Computed values

a Si vacancy near the interface of pseudomorphic Si0.5Ge0.5 on Si(001), 3.5 Å into the Si0.5Ge0.5 from interface 1, at a site bonded to 2 Ge + 2 Si by HSE06 (remark: one site in one model; this method missed its lab check; includes rebonding) => vertical level above valence band of Si0.5Ge0.5 (charge -1 to -2) 0.77 eV, relaxation energy after the vertical transition (charge -1 to -2) 0.26 eV, vertical level above valence band of Si0.5Ge0.5 (charge -2 to -1) 0.21 eV, relaxation energy after the vertical transition (charge -2 to -1) 0.30 eV, mass-weighted displacement ΔQ between the charge states (-1/-2) 9.8 amu^½ Å